| Compound | Space group | Functional | Remark | E_f [eV/atom] | expt. |
|---|---|---|---|---|---|
| Ca2SrPBi | P4/mmm | r²SCAN | doubtful: it includes the strain energy of another functional's geometry | -1.09 | - |
| EuPdCd₄ | Cmcm, orthorhombic | PBE+U | - | -0.34 | - |
| delta-H₃AlO₃ | - | GGA-PBE | - | -1.73 | H3AlO3 (phase not stated): formation enthalpy -1272.8 kJ/mol (298 K) |
| Pr₂MnPd₇P₃ | I-4m2, tetragonal | GGA-PBE | - | -0.84 | - |